First-principles data

compound & space group & system & functional & remark & result & experimental value \\
\hline
Mn2ZnC & R-3m & - & HISS & - & computed VBM–CBM gap 0.00 eV & - \\
ZrAg$_{3}$Se$_{4}$ & Fmm2 & - & DFT (LDA) & - & computed VBM–CBM gap 0.00 eV & - \\
Al$_{4}$CuPdY$_{2}$(010) surface & Amm2 & t$_{film}$ = 10.6 Å & AM05 & - & computed VBM–CBM gap 0.00 eV & - \\
Pd$_{3}$Se$_{2}$(100) surface & Cmcm & t$_{film}$ = 3.6 Å & DFT-PBEsol & - & surface energy per unit area 0.37 J/m² & - \\
TiSn2 & Fddd & (010) surface, 9.7 Å film & DFT-HSE06 & - & computed VBM–CBM gap 0.00 eV & - \\
ZnNiRhSc & F$\bar{4}$3m & neutral Rh$_{\mathrm{Sc}}$ center, supercell size: 32 atoms, reference: pure elements & DFT-HSE06 & doubtful: it includes the strain energy of another functional's geometry & E$_{f}$ 2.30 eV & - \\
BeNaP & P$\bar{6}$m2 & - & mTASK & - & computed E$_{g}$^dir 3.437 eV & - \\
Nb2Ru & P-3m1 & (10-10) surface, 15.6 Å film & DFT (LDA) & - & DOS near E$_{F}$ (about ±0.2 eV) 0.763 states/eV per atom & - \\
HfGeN$_{2}$O & Cc & - & DFT-PBEsol & - & average volume per atom 17.2 Å³ per atom & - \\
Pd7Au3Zn2 & Fmmm & Ag substituting for Zn, 1 in 6 & DFT-HSE06 & - & DOS near E$_{F}$ (about ±0.4 eV) 0.411 states/eV per atom & - \\
Sr3Fe2SnO9 & P-3 & neutral Fe vacancy, 45-atom cell & HISS & - & total magnetic moment per cell 16 μB; maximum local spin moment 3.530 μB & - \\
WLi$_{2}$O$_{4}$-IV(100) surface & - & t$_{film}$ = 9.8 Å & r2SCAN+D3(BJ) & - & computed VBM–CBM gap 4.20 eV & bulk WLi2O4 (R-3): optical gap = 3.5 eV (indirect-transition Tauc fit, Kubelka-Munk Tauc plot) \\
Sn$_{4}$CuAuCo$_{2}$(10$\bar{1}$0) surface & P$\bar{3}$m1 & t$_{film}$ = 7.0 Å & DFT-r2SCAN & - & surface energy per unit area 1.05 J/m² & - \\
CuAg$_{9}$ & Pmmm & - & PET-OMat-S (machine-learned potential) & - & lowest optical-branch frequency at the BZ center (negative for an imaginary mode) 23.38 cm^-1 & - \\
Zn$_{2}$SrBa & R3m & neutral v$_{\mathrm{Zn}}$ center (site 2 of 2), cell size N$_{atoms}$ = 28 & HSEsol & - & DOS near E$_{F}$ (about ±0.4 eV) 0.810 states/eV per atom & - \\
BiCuBaTe$_{3}$ & P$\bar{1}$ & - & DFT-HSE06 & - & computed max. energy gap near E$_{F}$ 1.179 eV; computed energy of the lowest unoccupied state relative to the highest occupied state 1.179 eV & - \\